Simulation summary

Heusler Co2MnGa, (111) surface plane, top layer half a plane of Mn, then Co
functional: r2SCAN
average surface stress (f_xx + f_yy)/2 (positive in tension): -0.2 N/m

intermetallic CeMg (P4/mmm), (001) surface plane, top layer half a plane of Mg, then Ce
functional: r2SCAN
average surface stress (f_xx + f_yy)/2 (positive in tension): 0.7 N/m

potassium iron oxide (K17Fe5O16) (Cm), (010) surface plane, top layer K, then K and O
functional: r²SCAN+U
average surface stress (f_xx + f_yy)/2 (positive in tension): 0.5 N/m

magnesium niobium oxide (MgNb2O6) (P4_2/mnm), (110) surface plane, top layer 2 O, then O
functional: r2SCAN
average surface stress (f_xx + f_yy)/2 (positive in tension): 0.5 N/m

Heusler Pd2TiIn, (100) surface plane, top layer half a plane of Pd, then TiIn
functional: r2SCAN
average surface stress (f_xx + f_yy)/2 (positive in tension): 2.6 N/m

intermetallic SmRu2 (P6_3/mmc), (10-10) surface plane, top layer Sm2Ru, then 2 Ru
functional: r2SCAN
average surface stress (f_xx + f_yy)/2 (positive in tension): 4.0 N/m

SrRh6SiAs3 (P-6m2), (11-20) surface, ending in As over 2 Rh
functional: r2SCAN
average surface stress (f_xx + f_yy)/2 (positive in tension): 2.1 N/m

Fe5Ga2Si (I4/mmm), (001) surface, ending in Ga over 2 Fe
functional: r2SCAN
average surface stress (f_xx + f_yy)/2 (positive in tension): 1.7 N/m

BiCoO(AsO4) (P-1), (100) surface plane, top layer BiO, then O
functional: r²SCAN+U
average surface stress (f_xx + f_yy)/2 (positive in tension): 0.2 N/m

Y6RhTe2 (Pnma), (001) surface, ending in Te over Y and Y
functional: r²SCAN+rVV10
average surface stress (f_xx + f_yy)/2 (positive in tension): 0.8 N/m

intermetallic Ba8SrMg2 (C2/m), (010) surface plane, top layer Ba8SrMg2, then Ba8SrMg2
functional: r2SCAN
average surface stress (f_xx + f_yy)/2 (positive in tension): 0.1 N/m

tetragonal ZrOS (P4/nmm), (001) surface plane, top layer S, then Zr
functional: r2SCAN
average surface stress (f_xx + f_yy)/2 (positive in tension): 5.1 N/m

yttrium silver tin sulfide (YAgSn2S4) (P2/m), (100) surface plane, top layer half a plane of YSn, then 2 S
functional: r2SCAN
average surface stress (f_xx + f_yy)/2 (positive in tension): -0.6 N/m

magnesium titanium nitride (MgTi4N5) (Immm), (001) surface plane, top layer half a plane of MgN, then TiN
functional: r2SCAN
average surface stress (f_xx + f_yy)/2 (positive in tension): 1.6 N/m

MoSb2S (C2/m), (001) surface plane, top layer Sb, then Sb and Mo
functional: r2SCAN
average surface stress (f_xx + f_yy)/2 (positive in tension): 0.3 N/m

Bi2(SO4)3 (R-3), (0001) surface, ending in BiO3 over S3O3
functional: r2SCAN
average surface stress (f_xx + f_yy)/2 (positive in tension): 0.2 N/m